Calculated properties

crystal; case; functional; remark; thermochemical threshold energy at 0 K [eV]
gas-phase dissociative electron attachment e⁻ + CrCp(OH) → Cr(OH)⁻ + Cp; -; ωB97M-V//ωB97X-D3(BJ); not checked against measurements; 2.54
the gas-phase dissociative ionization e⁻ + Hf(OMe)4(py) → Hf(OMe)4 + pyridine⁺ + 2 e⁻; py: pyridine; B2GP-PLYP-D3(BJ)//ωB97X-D3(BJ); not checked against measurements; 9.85
gas-phase dissociative electron attachment e⁻ + SiMe3(NEtMe) → SiMe2(NEtMe)⁻ + CH3; -; CCSD(T)//ωB97X-D3(BJ); not checked against measurements; 2.94
gas-phase dissociative electron attachment e⁻ + MoCl(NCMe)2 → Mo(NCMe)2⁻ + Cl; NCMe: acetonitrile; CCSD(T)//ωB97X-D3(BJ); "not checked against measurements; some of this molecule's thresholds have a large triples correction"; 3.41
the gas-phase dissociative electron attachment e⁻ + Te(NEt2)(OH) → Te(OH) + NEt2⁻; -; CCSD(T)//ωB97X-D3(BJ); not checked against measurements; 1.31
gas-phase dissociative ionization e⁻ + TaCl3(NMe2) → TaCl3 + NMe2⁺ (rearranged) + 2 e⁻; -; B2GP-PLYP-D3(BJ)//ωB97X-D3(BJ); "not checked against measurements; a ground state's spin is unsure"; 9.68
gas-phase dissociative ionization e⁻ + SbCl2(NEt2) → SbCl(NEt2) + Cl⁺ + 2 e⁻; -; CCSD(T)//ωB97X-D3(BJ); not checked against measurements; 16.40
gas-phase dissociative ionization e⁻ + ScEt2(OH) → ScEt(OH) + C2H5⁺ + 2 e⁻; -; ωB97M-V//ωB97X-D3(BJ); not checked against measurements; 10.83
gas-phase dissociative electron attachment e⁻ + NbCl4(OSiMe3) → NbCl4⁻ + OSiMe3; -; B2GP-PLYP-D3(BJ)//ωB97X-D3(BJ); not checked against measurements; 1.83
production of NiPr₂⁻ plus TaCl₄ by dissociative attachment of a free electron to vapor-phase TaCl₄(NiPr₂); -; B2GP-PLYP-D3(BJ)//ωB97X-D3(BJ); not checked against measurements; 2.84
gas-phase dissociative ionization e⁻ + Sc(OEt)3 → Sc(OEt)2⁺ + OEt + 2 e⁻; -; PBE0-D3(BJ)//ωB97X-D3(BJ); "not checked against measurements; a structure keeps a stray imaginary mode"; 10.23
the gas-phase dissociative ionization e⁻ + GeMe3(NSi2H6) → GeMe2(NSi2H6) + CH3⁺ + 2 e⁻; -; CCSD(T)//ωB97X-D3(BJ); not checked against measurements; 13.26